DFT results

- magnesium beryllium telluride MgBeTe2 [Pna2_1, orthorhombic]: HSE net moment 0.00 μB/atom
- trirutile Cr2MoO6: r2SCAN+U net moment 0.00 μB/atom
- LiMgRuAl [F-43m]: r²SCAN net moment 0.00 μB/atom
- lithium gallium selenide LiGaSe2 [P4_12_12, tetragonal]: r2SCAN+rVV10 net moment 0.00 μB/atom
- calcium hafnium oxide Ca6HfO8 [Fm-3m, cubic]: HSE net moment 0.00 μB/atom
- barium tungsten nitride Ba3WN4 [Pbca, orthorhombic]: r²SCAN net moment 0.00 μB/atom
- rubidium copper tungsten sulfide Rb9Cu9W2S13 [P2_1, monoclinic]: r²SCAN net moment 0.00 μB/atom
- Al4 Ir4 Nb1 Pt2 Sb2 Ta5 [C2, monoclinic]: r²SCAN net moment 0.00 μB/atom
- Y3Ru4Al12 intermetallic [P6_3/mmc, hexagonal]: r²SCAN (remark: the magnetic order is undecided) net moment 0.04 μB/atom
- cesium potassium titanium oxide Cs3K2Ti8O18 [Pm, monoclinic]: r²SCAN net moment 0.00 μB/atom
- As6 Ba6 In2 Sr3 Te3 [Aem2, orthorhombic]: r2SCAN+rVV10 net moment 0.00 μB/atom
- Ni1 O3 Te1 [P6_3, hexagonal]: r2SCANh net moment 0.00 μB/atom
- magnesium niobium carbide MgNb4C2 [P6_3/mmc, hexagonal]: r²SCAN net moment 0.00 μB/atom
- La2AuSb4 [P-4m2]: GGA-PBEsol net moment 0.00 μB/atom
- Ca2PbSnTe4 [P4/mmm]: r2SCAN+rVV10 net moment 0.00 μB/atom
- Y4Pa3Bi7 [C2/m]: r²SCAN net moment 0.00 μB/atom